Calculations on the reaction MoOCl3* + H2 → MoHOCl2* + HCl on AlN(0001), with NH2 on three in four of the top Al atoms and NH3 on the rest, carrying the product of N-H* + MoOCl4 → N-MoOCl3* + HCl (1.00 nm² cell, gas at 10 Pa) with transition-state theory on r²SCAN+rVV10 (remark: not checked against measurements; the polar slab has an unscreened field; the precursor's own reaction is doubtful) yield a log10 k in s⁻¹ for the product desorption step at 250 °C of 11.3 and a log10 of the reaction probability at 250 °C of -11.0.
Calculations on the reaction [C6H6N]* + GaMe3 → Me* + [C6H6N]GaMe2 (GaMe3 = trimethylgallium) at a full inhibitor layer of aniline (bound by aniline → C6H6N* + ½ H2; 4.5 per nm²), less one molecule per cell, on pristine (100) surface of TiN (1.78 nm² cell) with rev-vdW-DF2//r²SCAN+rVV10 (remark: not checked against measurements) yield an E<sub>TS</sub> relative to the separated reactants of 0.29 eV, an energy barrier with respect to the adsorbed state of 0.96 eV, a reaction energy to the adsorbed products, relative to the separated reactants of 0.25 eV and a ΔE, separated reactants → separated products of 1.36 eV.
Calculations on (tert-butylimido)tris(dimethylamido)tantalum adsorbed on a full inhibitor layer of (dimethylamino)trimethylsilane (bound by SiMe3(NMe2) + H* → SiC3H9* + C2H7N; 2.8 per nm²), less one molecule per cell, on non-crystalline SiO<sub>2</sub> with 4.1 surface OH groups per square nanometer (1.45 nm² cell) with HSE06-D3(BJ)//r²SCAN+rVV10 (remark: not checked against measurements; one patch of a glass that a learned potential made; the slab has a lower form) yield a non-dissociative adsorption energy (negative if bound) of -0.89 eV.
With rev-vdW-DF2//r²SCAN+rVV10, we obtain for the reaction Ru(tmm)(CO)3 → Ru(CO)3* + tmm* (Ru(tmm)(CO)3 = tricarbonyl(trimethylenemethane)ruthenium) at a full inhibitor layer of isopropanol (bound by iPrOH → C3H7O* + ½ H2; 3.4 per nm²), less one molecule per cell, on bare Cu(111) (1.48 nm² cell) (remark: not checked against measurements; the inhibitors move aside, over an unknown barrier) a reaction energy to the adsorbed products, relative to the separated reactants of -0.11 eV.